Calculated properties

We ran r2SCAN on MgZn3S4 [I-42m] and found that its heat capacity per unit mass at constant volume and 298 K is 0.512 J/g·K.